Calculated properties

HSE06 on r2SCAN geometries run on Si (Fd-3m) with Be on 3.12% of the Si sites (1.5×10²¹ cm⁻³), periodic array of neutral dopants, at the undoped r2SCAN lattice, no spin-orbit coupling (remark: not checked against measurements; the Fermi level is uncertain) finished: distance of EF below the VB edge = 0.674 eV, depth of EF below the CB edge = 1.614 eV
LAK on r2SCAN+rVV10 geometries run on heavily As-doped γ-InSe (R3m), [As] = 1.1×10²¹ cm⁻³ (6.25% of Se sites), bulk, neutral dopants in a periodic supercell, site with 3 In neighbors below the layer midplane (along z), pristine r2SCAN+rVV10 lattice constants, 3m site symmetry, SOC neglected (remark: not checked against measurements; another form is close in energy, and other methods may prefer it) finished: distance of EF below the VB edge = 0.320 eV, depth of EF below the CB edge = 1.314 eV
LAK on r2SCAN geometries run on Si-site-doped SiGe (F-43m) with 3.7×10²⁰ V atoms per cm³ (1.56% of that sublattice), ordered alloy, periodic dopants in charge state q = 0, undoped lattice parameters from r2SCAN, w/o SOC (remark: not checked against measurements) finished: valence band maximum minus Fermi energy for the pristine crystal with an equal number of holes in the rigid-band picture = 0.187 eV, g(EF) of the undoped host in the rigid-band model at equal hole concentration = 3.1e+21 per eV per cm³
LAK on r2SCAN geometries run on heavily magnesium-doped germanium (Fd-3m, 3.12% of sites substituted, 1.4×10²¹ cm⁻³), periodically repeated neutral dopants, lattice constants fixed at the undoped r2SCAN values, no SOC, L-point conduction band edge (remark: not checked against measurements) finished: valence band maximum minus Fermi energy for the pristine crystal with an equal number of holes in the rigid-band picture = 0.717 eV, g(EF) of the undoped host in the rigid-band model at equal hole concentration = 7e+21 per eV per cm³
LAK on r2SCAN geometries run on SiGe (F-43m) with Zn on 6.25% of the Ge sites (1.5×10²¹ cm⁻³), ordered alloy, periodic array of neutral dopants, at the undoped r2SCAN lattice, no spin-orbit coupling (remark: not checked against measurements) finished: Fermi energy measured down from the top of the valence band in the dopant-free host with as many holes and a uniform neutralizing background = 0.655 eV
r2SCAN on r2SCAN+rVV10 geometries run on Ta-doped 2H-MoTe2 (P63/mmc) with 2% of Mo sites substituted (2.6×10²⁰ cm⁻³), bulk layered structure, periodically repeated neutral impurities, r2SCAN+rVV10 lattice of the pure host, spin-orbit coupling not included (remark: not checked against measurements; the sampled k-points may miss some valleys) finished: Fermi energy measured down from the top of the valence band in the dopant-free host with as many holes and a uniform neutralizing background = 0.096 eV
r2SCAN on r2SCAN+rVV10 geometries run on γ-InSe (R3m) with 2 % of the Se atoms substituted by P, i.e. 3.4×10²⁰ P per cm³, bulk, neutral dopants in a periodic supercell, site with 3 In neighbors below the layer midplane (along z), pristine r2SCAN+rVV10 lattice constants, 3m site symmetry, SOC neglected (remark: not checked against measurements; another form is close in energy, and other methods may prefer it) finished: valence band maximum minus Fermi energy for the pristine crystal with an equal number of holes in the rigid-band picture = 0.239 eV, g(EF) of the undoped host in the rigid-band model at equal hole concentration = 2.4e+21 per eV per cm³
HSE06 on r2SCAN geometries run on GaP (F-43m) with Zn on 3.12% of the Ga sites (7.7×10²⁰ cm⁻³), periodic array of neutral dopants, at the undoped r2SCAN lattice, no spin-orbit coupling (remark: not checked against measurements) finished: distance of EF below the VB edge = 0.216 eV, depth of EF below the CB edge = 2.430 eV
LAK on r2SCAN geometries run on B-site-doped BAs (F-43m) with 5.7×10²⁰ Be atoms per cm³ (1.56% of that sublattice), neutral dopants arranged periodically, fixed undoped r2SCAN cell, without spin-orbit interaction (remark: not checked against measurements) finished: Fermi energy measured down from the top of the valence band in the dopant-free host with as many holes and a uniform neutralizing background = 0.249 eV
r2SCAN on r2SCAN+rVV10 geometries run on γ-InSe (R3m) with 2 % of the In atoms substituted by Zn, i.e. 3.4×10²⁰ Zn per cm³, bulk, neutral dopants in a periodic supercell, site with 3 Se and 1 In neighbors below the layer midplane (along z), pristine r2SCAN+rVV10 lattice constants, 3m site symmetry, SOC neglected (remark: not checked against measurements; another form is close in energy, and other methods may prefer it) finished: distance of EF below the VB edge = 0.220 eV, depth of EF below the CB edge = 1.005 eV
TASK on r2SCAN geometries run on P-4m2 Si3Ge with 1.9×10²⁰ B atoms/cm³ occupying 0.521% of the Si positions, ordered alloy, periodic charge-neutral dopants, site bordering 4 Si, lattice of the undoped alloy from r2SCAN, site point group -42m, no spin-orbit coupling (remark: not checked against measurements; another form is close in energy, and other methods may prefer it) finished: distance of EF below the VB edge = 0.136 eV, depth of EF below the CB edge = 0.873 eV
TASK on r2SCAN geometries run on ZnSe (F-43m) at 6.25% Li occupancy of the Zn site (1.4×10²¹ Li atoms per cm³), neutral dopants arranged periodically, fixed undoped r2SCAN cell, without spin-orbit interaction (remark: not checked against measurements) finished: valence band maximum minus Fermi energy for the pristine crystal with an equal number of holes in the rigid-band picture = 0.228 eV, g(EF) of the undoped host in the rigid-band model at equal hole concentration = 9.3e+21 per eV per cm³
HSE06 on r2SCAN geometries run on AlAs (F-43m) with Mg on 3.12% of the Al sites (6.8×10²⁰ cm⁻³), periodic array of neutral dopants, at the undoped r2SCAN lattice, no spin-orbit coupling (remark: not checked against measurements) finished: Fermi energy measured down from the top of the valence band in the dopant-free host with as many holes and a uniform neutralizing background = 0.153 eV
HSE06 on r2SCAN+rVV10 geometries run on 2H-WSe2 (P63/mmc) with 6.25% of the Se atoms replaced by Sb (2.0×10²¹ cm⁻³), bulk layered structure, periodically repeated neutral impurities, r2SCAN+rVV10 lattice of the pure host, spin-orbit coupling not included (remark: not checked against measurements) finished: valence band maximum minus Fermi energy for the pristine crystal with an equal number of holes in the rigid-band picture = 0.462 eV, g(EF) of the undoped host in the rigid-band model at equal hole concentration = 1.1e+22 per eV per cm³
r²SCAN run on Si-site-doped SiGe (F-43m) with 3.7×10²⁰ Be atoms per cm³ (1.56% of that sublattice), ordered alloy, periodic dopants in charge state q = 0, undoped lattice parameters from r2SCAN, w/o SOC (remark: not checked against measurements) finished: Fermi energy measured down from the top of the valence band in the dopant-free host with as many holes and a uniform neutralizing background = 0.295 eV
LAK on r2SCAN geometries run on AlSb (F-43m) with Zn on 6.25% of the Al sites (1.1×10²¹ cm⁻³), periodic array of neutral dopants, at the undoped r2SCAN+rVV10 lattice, no spin-orbit coupling (remark: not checked against measurements) finished: valence band maximum minus Fermi energy for the pristine crystal with an equal number of holes in the rigid-band picture = 0.281 eV, g(EF) of the undoped host in the rigid-band model at equal hole concentration = 6.1e+21 per eV per cm³
HSE06 on r2SCAN geometries run on Te-site-doped CdTe (F-43m) with 9.0×10²⁰ Sb atoms per cm³ (6.25% of that sublattice), regular array of uncharged dopant atoms, r2SCAN+rVV10-optimized cell of the undoped host, spin-orbit effects omitted (remark: not checked against measurements) finished: valence band maximum minus Fermi energy for the pristine crystal with an equal number of holes in the rigid-band picture = 0.206 eV, g(EF) of the undoped host in the rigid-band model at equal hole concentration = 6.9e+21 per eV per cm³
LAK on r2SCAN geometries run on Ge (Fd-3m) with V on 0.781% of the Ge sites (3.4×10²⁰ cm⁻³), periodic array of neutral dopants, at the undoped r2SCAN lattice, no spin-orbit coupling, conduction band edge taken at L (remark: not checked against measurements) finished: valence band maximum minus Fermi energy for the pristine crystal with an equal number of holes in the rigid-band picture = 0.209 eV, g(EF) of the undoped host in the rigid-band model at equal hole concentration = 2.6e+21 per eV per cm³
LAK on r2SCAN geometries run on AlSb (F-43m) with Mg on 6.25% of the Al sites (1.1×10²¹ cm⁻³), periodic array of neutral dopants, at the undoped r2SCAN+rVV10 lattice, no spin-orbit coupling (remark: not checked against measurements) finished: distance of EF below the VB edge = 0.246 eV, depth of EF below the CB edge = 1.869 eV
LAK on r2SCAN geometries run on Te-site-doped ZnTe (F-43m) with 5.6×10²⁰ P atoms per cm³ (3.12% of that sublattice), regular array of uncharged dopant atoms, r2SCAN+rVV10-optimized cell of the undoped host, spin-orbit effects omitted (remark: not checked against measurements) finished: valence band maximum minus Fermi energy for the pristine crystal with an equal number of holes in the rigid-band picture = 0.161 eV, g(EF) of the undoped host in the rigid-band model at equal hole concentration = 5.2e+21 per eV per cm³
r²SCAN run on ZnSe (F-43m) at 6.25% P occupancy of the Se site (1.4×10²¹ P atoms per cm³), neutral dopants arranged periodically, fixed undoped r2SCAN cell, without spin-orbit interaction (remark: not checked against measurements) finished: valence band maximum minus Fermi energy for the pristine crystal with an equal number of holes in the rigid-band picture = 0.225 eV, g(EF) of the undoped host in the rigid-band model at equal hole concentration = 9.5e+21 per eV per cm³
r²SCAN run on Ga-site-doped GaSb (F-43m) with 5.5×10²⁰ Hg atoms per cm³ (3.12% of that sublattice), regular array of uncharged dopant atoms, r2SCAN+rVV10-optimized cell of the undoped host, spin-orbit effects omitted (remark: not checked against measurements) finished: distance of EF below the VB edge = 0.242 eV, depth of EF below the CB edge = 0.683 eV
TASK on r2SCAN geometries run on AlAs (F-43m) with Cd on 6.25% of the Al sites (1.4×10²¹ cm⁻³), periodic array of neutral dopants, at the undoped r2SCAN lattice, no spin-orbit coupling (remark: not checked against measurements) finished: Fermi energy measured down from the top of the valence band in the dopant-free host with as many holes and a uniform neutralizing background = 0.231 eV
r²SCAN run on Zn-site-doped ZnTe (F-43m) with 5.6×10²⁰ Li atoms per cm³ (3.12% of that sublattice), regular array of uncharged dopant atoms, r2SCAN+rVV10-optimized cell of the undoped host, spin-orbit effects omitted (remark: not checked against measurements) finished: Fermi energy measured down from the top of the valence band in the dopant-free host with as many holes and a uniform neutralizing background = 0.160 eV